Simulation summary

Ti5N2 (P-1), V_{Ti}^{0} (site 1 of 3), 28-atom cell, N-rich by PET-MAD-S 1.6 (machine-learned potential) → E_f 1.72 eV